{"formula": "cation–anion co-doped tetragonal HfO2 (P42/nmc) with Nb on 12.5% of cation sites and N on 6.25% of anion sites", "case": "zero stress, one Hf28Nb4O60N4 special quasirandom structure (SQS)", "xc": "DFT (LDA)", "remark": "the same calculation in r2SCAN+rVV10 missed its lab check", "energy relative to the polar o-phase (Pca2_1) [meV per formula unit]": 64.7}
{"formula": "O2 on fluorinated anatase-phase TiO2(101) with terminal and bridging F densities of 5.2 and 5.2 nm⁻²", "case": "undissociated, 0.86 molecules/nm²", "xc": "ωB97M-V//r2SCAN+rVV10", "remark": "not checked against measurements", "electronic adsorption energy ΔE_ads, exothermic negative [eV]": -0.13}
{"formula": "monoclinic Al8Mo3", "sg": "C2/m", "case": "aluminum-on-molybdenum antisite defect (Al_Mo), 2a sublattice of Mo, cell setting with β = 101°", "xc": "PBEsol + defect scattering theory", "remark": "not checked against measurements; only the initial slope, as a whole at.% may add far less; may not be converged with the cell's size", "orientationally averaged specific residual resistivity (dilute limit) [μΩ cm per at.%]": 17600}
{"formula": "RuH(PF2)(a) → Ru(PF2)(a) + H(a) on the Ru(0001) facet", "xc": "r2SCAN+rVV10//rev-vdW-DF2", "remark": "this method puts whole depositions too far uphill", "reaction energy for separately adsorbed reactants and products [eV]": 0.01}
{"formula": "scandium-doped ZrO2 in the polar Pca2_1 phase, Sc on 6.25% of cation sites with compensating V_O on 1.56% of O sites", "case": "(001) film, +1% biaxial strain, Zr30Sc2O63 SQS cell, homogeneous polarization switching with polar and spacer layers interchanged", "xc": "r2SCAN+rVV10", "remark": "not checked against measurements", "transition-state energy for polarization switching, relative to the initial polar state [meV per formula unit]": 31.3, "reaction energy of polarization switching, E_final − E_initial, without dopant rearrangement [meV per formula unit]": 9.6, "half the switched polarization along c [μC/cm²]": 45.9}
{"formula": "otherwise hydrogen-covered silicon (001)-(2×1) surface", "case": "reaction GeCl2(g) → GeCl2* (addition to dangling bonds; the Ge atom bridges the two sites) at the two atoms of one dimer (bare Si and bare Si), slab model with a 2.36 nm² lateral cell", "xc": "r2SCAN+rVV10", "remark": "not checked against measurements", "reaction energy ΔE, separated reactants → product [eV]": -1.91}
{"formula": "gas-phase reaction InMe2(iPr) → InMe2 + iPr", "xc": "PBE0-D3(BJ)", "In-C internuclear distance to the outgoing ligand in the undissociated reactant [Å]": 2.191, "total Mayer-Wiberg bond order to the leaving ligand": 0.79, "reciprocal of the compliance constant of the bond that breaks [N/m]": 169, "net Bader charge on the leaving group in the reactant [e]": -0.39, "electronic dissociation energy to unrelaxed fragments [kJ mol⁻¹]": 259}
{"formula": "the Σ21 (4-21)[11-2] symmetric tilt grain boundary in fcc Au", "xc": "DFT-r2SCAN", "r_max of interstitial sites (site centre to nearest nucleus) [Å]": 2.36}
{"formula": "Si nitride Si-N scission by H3PO4 (Si(NH2)3-NHSi(OH)3 cluster, aqueous phase)", "case": "3 additional explicit water molecules, 1 M etchant, associative pathway, not the lowest path found", "xc": "ωB97M-V/SMD//B3LYP-D4", "remark": "this method missed its lab check; ωB97M-V's Si-N barriers are far below those from measured etch rates", "Δ‡G at 25 °C (greatest increase from the reactants or any preceding local minimum) [kJ mol⁻¹]": 56.4}
{"formula": "β-Si3N4(0001) slab capped with 6.0 NH2/nm² and 6.0 NH/nm²", "case": "etch step (*N)SiF3 + MeOH(g) → *NH + SiF3(OCH3)(g) (MeOH breaking the last Si-N back bond; once the site has reacted with 2 HF; the site also has a dative bond), simulation box with 1.50 nm² in-plane area", "xc": "r2SCAN+rVV10", "remark": "not checked against measurements; the reference surface relaxed to a lower form", "ΔE_ads prior to reaction (< 0 when bound) [eV]": -0.58, "reaction energy ΔEr (free reactants → free products) [eV]": -0.24, "ΔE (separated reactants → adsorbed products) [eV]": -1.06, "energy required to desorb the volatile reaction product [eV]": 0.82}
{"formula": "PSG with a cation fraction P/(P + Si) of 1/9 (model Si32P4O74)", "case": "reaction Si-O + H2O → Si-OH + H-O of one molecule with one Si-O bond, initial state with the molecule next to one representative site: d(Si–O) = 1.62 Å, ∠Si–O–Si = 137°, attacked Si neighbors 4 O, leaving O neighbors 2 Si", "xc": "r2SCAN+rVV10", "remark": "the glass is a bond-switching model", "leaving-group distance d(Si–O_lg) at the attacked Si [Å]": 1.63, "separation between the Si under attack and the incoming molecule's O [Å]": 3.83, "O–H distance (O from the molecule, H the transferred atom) [Å]": 0.97, "distance between the leaving O and the transferred H [Å]": 5.13}
{"formula": "HfO2:Zr in the polar orthorhombic phase at 25% cation substitution, the dopants filling adjacent (010) cation planes in turn", "case": "Hf24Zr8O64 supercell, cell shape and volume relaxed to zero stress", "xc": "r2SCAN+rVV10", "remark": "not checked against measurements", "orientationally averaged ε∞": 4.82}
{"formula": "bare (111) face of copper", "case": "reaction 2 CH3SO3* → C2H6SO3* + SO3* at a full inhibitor layer of methanesulfonic acid (bound by MeSO3H → CH3SO3* + ½ H2; 5.4 per nm²), 1.48 nm² of surface per supercell", "xc": "transition-state theory on rev-vdW-DF2//r2SCAN+rVV10", "remark": "r2SCAN+rVV10 missed its lab check on layers' densities and losses; faster ways of decomposing weren't searched; other bonds change too; the product can fall back, so it assumes a further step that takes 1 s; the products may lie far above their lowest places; with estimated vibrations", "common logarithm of the net per-site reaction rate in s⁻¹ at 150 °C, competition from other reactions ignored": -10.7, "common logarithm of the net per-site reaction rate in s⁻¹ at 250 °C, competition from other reactions ignored": -8.6, "common logarithm of the net per-site reaction rate in s⁻¹ at 350 °C, competition from other reactions ignored": -7.2, "common logarithm of the net per-site reaction rate in s⁻¹ at 450 °C, competition from other reactions ignored": -6.2}
{"formula": "rhombohedral LiNbO3", "sg": "R3c", "case": "molybdenum in an interstitial position (Mo_i)", "xc": "DD-RSH-CAM", "remark": "a lower state may be missing; a further charge may be stable; the guest may have taken a host atom's site; this method missed its lab check", "most positive thermodynamically stable charge state [e]": 6}
{"formula": "vacuum-separated Hf0.5Zr0.5O2 (211) slab containing 2 cation planes and constructed from the antipolar orthorhombic structure (space group Pbca)", "case": "Miller indices referred to a 10.0 × 5.2 × 5.1 Å cell, alternating Hf and Zr planes, clean surface", "xc": "LDA on r2SCAN+rVV10 geometries", "remark": "not checked against measurements; it may have no barrier to the lower form; only metastable", "surface energy (mean of both faces) [J/m^2]": 1.48, "relative energy ΔE referenced to monoclinic P21/c bulk [meV per cation]": 1071.8, "vacuum-level difference ΔE_vac between the two sides (absolute value) [eV]": 0.03}
{"formula": "the gas-phase dissociative ionization e⁻ + Ga(allyl)2 → Ga(allyl)⁺ + allyl + 2 e⁻", "xc": "r2SCAN-D4//ωB97X-D3(BJ)", "remark": "not checked against measurements", "thermodynamic threshold energy at 0 K [eV]": 7.81}
{"formula": "reactant complex of the gas-phase protolysis Ru(dmpd)2 + HCOOH → Ru(HCOO)(dmpd) + Hdmpd", "case": "singlet; Hdmpd: 2,4-dimethyl-1,3-pentadiene, dmpd: 2,4-dimethylpentadienyl", "xc": "PW6B95-D3(BJ)//ωB97X-D3(BJ)", "remark": "not checked against measurements", "enthalpy at 298 K with respect to the infinitely separated reactants [kJ mol⁻¹]": -31.5}
{"formula": "interstitial O in amorphous In-Zn oxide (In:Zn = 2:1)", "case": "at a site where it rests at charge 0 as a peroxide ion, with O bonded to In at 2.26 Å, In at 2.31 Å, In at 2.34 Å, and O bonded to In at 2.22 Å, In at 2.33 Å, Zn at 2.47 Å", "xc": "DFT-HSE06", "remark": "a learned potential made the glass; not checked against measurements, and a related check on crystals missed; one site in one model", "(0/2-) transition level above the valence band [eV]": 1.34}
{"formula": "gaseous c-C6H12", "case": "name: cyclohexane", "xc": "B2GP-PLYP-D3(BJ)//ωB97X-D3(BJ)", "vertical ionization energy [eV]": 10.43, "adiabatic ionisation energy [eV]": 9.69}
{"formula": "β-Ga2O3", "sg": "C2/m", "case": "interstitial H next to interstitial H, charge 0, Cs symmetry, local vibrational mode: the highest of 4, mainly a stretch of H-H", "xc": "RPBE at r2SCAN's lattice", "remark": "the structure may be metastable in r2SCAN", "ν_harm [cm-1]": 4299}
{"formula": "4H-CSi", "case": "zinc in an interstitial position (Zn_i)", "xc": "r2SCAN with HSE06 band edges", "remark": "a lower state may be missing; the host's gap may be too narrow", "(2+/0) transition level above the valence band [eV]": 2.60, "(2+/0) transition level below the conduction band [eV]": 0.54}
{"formula": "ZrO2", "sg": "Pca21", "case": "interstitial Ag", "xc": "r2SCAN with HSE06 band edges", "remark": "a lower state may be missing; the carriers may be the host's own; such peaks were too low in GaN", "emission peak energy for radiative hole capture in charge state -1 [eV]": 3.17}
{"formula": "monoclinic HfO2", "case": "chromium dopant on a hafnium site (Cr_Hf), charge -1, spin 3/2, about C1 symmetry, nucleus: O with 1 Cr at 2.04 Å and 2 Hf at 2.05 to 2.12 Å, 2.04 Å from the atom with the most spin", "xc": "DFT-HSE06", "site-projected net spin of p character (PAW sphere) [electrons]": -0.007}
{"formula": "gaseous ZnEt(SMe)⁻", "case": "doublet, anion of: ethyl(methanethiolato)zinc", "xc": "ωB97X-D3(BJ)", "Zn–C distance (center to ligand) [Å]": 2.048, "interatomic distance d(Zn-S) [Å]": 2.319, "θ(C–Zn–S) [deg]": 118}
{"formula": "five-coordinate site of GaF3(01-12)", "case": "reaction Ga* + 3 F* + SiCl4(g) → Ga vacancy + GaF2Cl(g) + SiFCl3(g) at a top Ga atom (originally bonded to 5 F), periodic surface cell, 2.01 nm² in area", "xc": "rev-vdW-DF2//r2SCAN+rVV10", "remark": "r2SCAN+rVV10 missed its lab check on which materials etch", "energy of the overall reaction per atom removed [eV]": 2.85}
{"formula": "gas-phase reaction ZrCl4(OH2) → ZrCl4 + H2O", "xc": "a collision-limit estimate on ωB97M(2)//PBE0-D3(BJ)", "remark": "not checked against measurements", "log10 of an upper bound on the high-pressure rate constant in s⁻¹ at 200 °C": 9.5, "log10 of an upper bound on the high-pressure rate constant in s⁻¹ at 300 °C": 10.6, "log10 of an upper bound on the high-pressure rate constant in s⁻¹ at 400 °C": 11.4}
{"formula": "clean c-TaN(100) with a distorted structure", "case": "C atom (bonded to 3 H and C) of intact adsorbed EtSH, coverage = 0.65/nm2", "xc": "r2SCAN+rVV10", "remark": "the thin slab distorts; the surface is metastable, as it has a lower form", "C-H bond distance [Å]": 1.09, "C-C bond distance [Å]": 1.51, "perpendicular height above the outermost heavy atom of the adsorbate-free substrate [Å]": 4.1}
{"formula": "gas-phase reaction Si(CH3)3(OCH3) + Si(NH2)4 → Si(CH3)3(NHSi(NH2)3) + CH3OH", "case": "second reactant: a molecular model of an amino group; surface modeled: silicon nitride", "xc": "ωB97X-D3(BJ)", "activation entropy at 298 K and 1 bar relative to the separated reactants on the singlet surface [J/(mol K)]": -187.1, "ZPE contribution to ΔH‡ relative to the separated reactants on the singlet surface [kJ mol⁻¹]": 1.2}
{"formula": "gas-phase ligand exchange Ni(EtCp)2 + AlH3 → NiH(EtCp) + AlH2(EtCp)", "xc": "ωB97M-V//ωB97X-D3(BJ)", "remark": "not checked against measurements", "relative enthalpy of the triplet transition state for step 1 of 2 at 298 K (separated reactants = 0) [kJ mol⁻¹]": -9.0}
{"formula": "P4mm PbTiO3(001) slab between two IrO2-terminated SrIrO3(001) electrodes held at the same potential", "case": "tFE = 17 cation layers, PbO-terminated, cubic perovskite SrIrO3 strained to the FE lattice, sharp interfaces, single domain", "xc": "spin-polarized r2SCAN+rVV10 on geometries relaxed without spin", "remark": "the same calculation in r2SCAN+rVV10 missed its lab check; a band edge is near the Fermi level in r2SCAN+rVV10, so carriers may spill into the film; includes any change in the interface's bonding", "electron barrier change ΔΦn upon polarization switching (away from the electrode minus toward it) [eV]": 1.18}
{"formula": "TiN (100), bare", "case": "dicarbonyl(methylcyclopentadienyl)(nitrosyl)molybdenum adsorbed on a full inhibitor layer of bis(dimethylamino)dimethylsilane (bound by SiMe2(NMe2)2 → SiC4H12N* + C2H6N*; 1.1 per nm²), in-plane cell area 1.78 nm², pressure of the gas 10 Pa", "xc": "transition-state theory on rev-vdW-DF2//r2SCAN+rVV10", "remark": "not checked against measurements; it binds more strongly between the inhibitors; with estimated vibrations", "log10 θeq of the intact molecule at 250 °C, neglecting reactions": -7.0}
{"formula": "Er-doped, O-deficient tetragonal HfO2 (P42/nmc) with Er on 12.5% of cation sites and compensating vacancies on 3.12% of O sites", "case": "zero stress, one Hf28Er4O62 special quasirandom structure (SQS)", "xc": "HSE06 on r2SCAN+rVV10 geometries", "remark": "not checked against measurements; the tetragonal cell is distorted, and is tetragonal only on average; 4f levels left out", "highest occupied level relative to that of the polar Pca2_1 phase, aligned at the anions [eV]": 0.01, "conduction band minimum relative to that of the polar Pca21 phase (aligned at the anions) [eV]": 0.60}